{"formula": "Pb₃CdS₄", "sg": "P4/mmm", "case": "P4mm configuration", "xc": "hybrid DFT (HSE06)", "remark": "doubtful: it includes the strain energy of another functional's geometry", "total energy with respect to the P4/mmm-ordered phase [meV per atom]": 0.003}
{"formula": "Pt₂Ni₉Ge", "sg": "I4/mmm", "case": "I4/mmm-ordered, unlike-pair fraction 67%", "xc": "DFT-PBEsol", "total energy with respect to the P4/mmm-ordered phase [meV per atom]": 1.157, "Poisson's ratio from the Hill-averaged bulk and shear moduli": 0.325, "longitudinal wave speed c_L in a polycrystal [km/s]": 5.424, "aggregate shear-wave velocity V_S [km/s]": 2.760, "Debye temperature Θ_D from the average sound velocity [K]": 408.8}
{"formula": "ZrNbZn₆", "sg": "Cmmm", "case": "Cmmm configuration", "xc": "vdW-DF2", "remark": "doubtful: it includes the strain energy of another functional's geometry", "total energy with respect to the P4/mmm-ordered phase [meV per atom]": -0.335}
{"formula": "HfZr₆In", "sg": "Amm2", "xc": "N12", "remark": "doubtful: it includes the strain energy of another functional's geometry", "total energy with respect to the P4/mmm-ordered phase [meV per atom]": 11.01}
{"formula": "La₂SbSe", "sg": "Fd3̄m", "xc": "TM", "remark": "doubtful: it includes the strain energy of another functional's geometry", "total energy with respect to the P4/mmm-ordered phase [meV per atom]": -14.93}
{"formula": "Hf3Ru2Ni", "sg": "I4/mmm", "case": "I4/mmm order with 67% unlike pairs", "xc": "hybrid DFT (HSE06)", "remark": "doubtful: it includes the strain energy of another functional's geometry", "total energy with respect to the P4/mmm-ordered phase [meV per atom]": 12.96}
{"formula": "Sc2MnPt9", "sg": "I4/mmm", "case": "I4/mmm order with 56% unlike pairs", "xc": "PET-OMat-S (machine-learned potential)", "total energy with respect to the P4/mmm-ordered phase [meV per atom]": 5.097}
{"formula": "ordered NbW₀.₂₅Mo₀.₇₅", "sg": "I4/mmm", "case": "I4/mmm-ordered, unlike-pair fraction 42%", "xc": "PET-MAD-S 1.6 (machine-learned potential)", "total energy with respect to the P4/mmm-ordered phase [meV per atom]": 4.259}
{"formula": "InGaAs2", "sg": "Fd-3m", "xc": "OFR2", "remark": "doubtful: it includes the strain energy of another functional's geometry", "total energy with respect to the P4/mmm-ordered phase [meV per atom]": -30.34}
{"formula": "CaSnS₂", "sg": "R3̄m", "xc": "r²SCANh", "remark": "doubtful: it includes the strain energy of another functional's geometry", "total energy with respect to the P4/mmm-ordered phase [meV per atom]": 41.69}
{"formula": "Cu2PtNiAl4", "sg": "Pmmm", "xc": "DFT (LDA)", "remark": "doubtful: it includes the strain energy of another functional's geometry", "total energy with respect to the P4/mmm-ordered phase [meV per atom]": 13.36}
{"formula": "Y₃ZnGa₂", "sg": "I4/mmm", "case": "I4/mmm-ordered, unlike-pair fraction 56%", "xc": "DFT (LDA)", "remark": "doubtful: it includes the strain energy of another functional's geometry", "total energy with respect to the P4/mmm-ordered phase [meV per atom]": -6.670}
{"formula": "HfPd₆Al", "sg": "Amm2", "xc": "hybrid DFT (HSE06)", "remark": "doubtful: it includes the strain energy of another functional's geometry", "total energy with respect to the P4/mmm-ordered phase [meV per atom]": 10.23}
{"formula": "GdZn₂SiGe", "sg": "I4mm", "xc": "MACE-MPA-0 (machine-learned potential)", "total energy with respect to the P4/mmm-ordered phase [meV per atom]": 2.439}
{"formula": "Sc₄Ru₃Pd", "sg": "Cmmm", "xc": "GAM", "remark": "doubtful", "total energy with respect to the P4/mmm-ordered phase [meV per atom]": -9.467}
{"formula": "ordered PbSe₀.₅Te₀.₅", "sg": "R3̄m", "xc": "hybrid DFT (HSE06)", "total energy with respect to the P4/mmm-ordered phase [meV per atom]": -27.15}